First-principles data

compound; space group; functional; formation energy [eV per atom]
Al1 Be1 O4 Y1; Pnma, #62; r²SCAN; -3.4
Cs1 La2 Te3; P6₃/mmc, #194; r2SCAN+rVV10; -1.8
ordered Li₂Cd₀.₅Zn₀.₅In₂Se₂S₃; P2₁/m, #11; r²SCAN; -1.0
In2Mo2N3; P-6m2; r2SCAN+rVV10; -0.4